HSE06 predicts that a near-interface In vacancy at Al2O3 on In-terminated InP(001) (at 6.5 Å into InP off interface 1, the cation-terminated InP (001) upper face bordering Al2O3, with bonds to 4 P) (remark: one site in one model; one charge is only metastable; the defect moves or rebonds away from this site; this method missed its lab check) has a defect transition level (0/-1) above EV of InP of 1.35 eV, a CTL (0/-1) depth below the InP CBM of -0.03 eV, an Et − Ev (0/-1), a-Al2O3 of 3.13 eV and a trap depth below the conduction band of amorphous Al2O3, 0/-1 transition of 2.31 eV.